Calculated properties

Formula  Symmetry  System  Theory  Result
Re2MoO9  I4/mmm  I4/mmm order with 56% unlike pairs  LDA  D(E) averaged from about 0.4 eV below to about 0.4 eV above E_F 0.179 states/eV per atom; energy relative to the P4/mmm ordering -9.497 meV/atom
Ti6C5N  C2/m  -  r2SCAN  D(E) averaged from about 0.4 eV below to about 0.4 eV above E_F 0.178 states/eV per atom
ordered Ni2Si0.25Ge0.75  P-6m2  at 8 GPa  r2SCAN  D(E) averaged from about 0.4 eV below to about 0.4 eV above E_F 0.490 states/eV per atom
Fe5B2Si  I4/mcm  -  PBEsol  D(E) averaged from about 0.4 eV below to about 0.4 eV above E_F 0.872 states/eV per atom; electron spin polarization in an energy window around E_F -40.41 %; maximum local spin moment 2.100 μB
W2NbTaS4Se4  P-6m2  -  PBE+D3(BJ)  D(E) averaged from about 0.4 eV below to about 0.4 eV above E_F 0.401 states/eV per atom
WTaS2Se2  P3m1  +0.5% biaxial strain in the (0001) plane  LDA  D(E) averaged from about 0.4 eV below to about 0.4 eV above E_F 0.341 states/eV per atom
WGe2SiO8  Imm2  at 4 GPa  LDA  D(E) averaged from about 0.4 eV below to about 0.4 eV above E_F 0.219 states/eV per atom
Li9Ge4  P6_3/mmc  +1.12% shear strain between [1-100] and [11-20]  PBEsol  D(E) averaged from about 0.4 eV below to about 0.4 eV above E_F 0.203 states/eV per atom
Sn4Cu4PdAu3  Amm2  -  PBE  D(E) averaged from about 0.4 eV below to about 0.4 eV above E_F 0.301 states/eV per atom
Al2TiLa3O9  P4/mmm  -  r2SCAN  D(E) averaged from about 0.4 eV below to about 0.4 eV above E_F 0.157 states/eV per atom; electron spin polarization in an energy window around E_F 49.53 %
α-SnO  P4/nmm  -  PBEsol+D3(BJ)  D(E) averaged from about 0.4 eV below to about 0.4 eV above E_F 0.051 states/eV per atom
MnTe2  Pa-3  on the lattice of RuTe2  PBE  D(E) averaged from about 0.4 eV below to about 0.4 eV above E_F 0.868 states/eV per atom; electron spin polarization in an energy window around E_F -33.54 %; VRH shear modulus G 39.08 GPa; polycrystalline Young's modulus (Hill) 80.52 GPa; stiffness matrix element C11 97.31 GPa; stiffness matrix element C12 -5.82 GPa